Calculations on ferroelectric lithium tantalate (R3c, No. 161) with r²SCAN yield a calculated energy gap of 4.36 eV. Experimentally, it has a band gap of 4.7 eV.

Calculations on Cs2GeCl5Br (I4mm, No. 107) (uniaxial ε_[110] = +1.6%, ε⊥ = 0) with HSE06 yield a calculated energy gap of 3.24 eV.